Computed values

Compound, Space group, Case, Method, Remark, Formation enthalpy [eV per atom]
SbAsO3, P21/c, -, TM, doubtful: it includes the strain energy of another functional's geometry, -1.36
Au3Ag2In3, P63/mcm, -, SOGGA, doubtful: it includes the strain energy of another functional's geometry, -0.14
GeBiGaTe4, C2/m, "sheet, 1 layer", r2SCAN+rVV10, -, -0.11
TiTaAl4, Cmcm, -, r2SCAN+SOC, -, -0.39
MgBiO3, R3, -, MACE-MPA-0 (machine-learned potential), -, -1.80
FeSbTe, Pnma, -, DFT (LDA), not the ground state; doubtful: it includes the strain energy of another functional's geometry, 0.33
Mg2Au9, C2/m, -, SevenNet-0 (machine-learned potential), -, -0.30
ordered Pt5In0.5Ga2.5, P2/m, -, DFT-HSE06, -, -0.70
Zr2TaWSi2, Pmn21, -, MACE-MPA-0 (machine-learned potential), -, -0.70
CuHgSI, Pna21, -, DFT (LDA), doubtful: it includes the strain energy of another functional's geometry, -0.38
Ni3Si4, C2/m, -, DFT-r2SCAN, -, -0.36
hexagonal cesium trichlorovanadate(II), P63/mmc, -, DFT-HSE06, not the ground state, -2.04